Computed values

Crystal	Symmetry	Case	Theory	Result
CaSnO2	P4mm	-	PBE+D3(BJ)	me* 0.40 mₑ
BaHfO6SrTi	I-4	(110) biaxial strain, ε∥ = +2%, ε⊥ = 0	DFT-PBEsol	⟨dNN⟩ 2.152 Å; d_min(Ti–first shell) 1.961 Å; longest Ti–neighbour distance in the first coordination sphere 2.059 Å